First-principles data

[LAK on r2SCAN geometries] amorphous InGaZnO4 (cooled at 270 K/ps), O atom (bonded to 1 Ga and 2 Zn at 1.91 to 2.01 Å), defect-free, quenched sample 6 (remark: such values missed their lab check; a learned potential made the glass; the sign means little, as η is near 1): nuclear quadrupole coupling constant C_Q of ¹⁷O = -2.86 MHz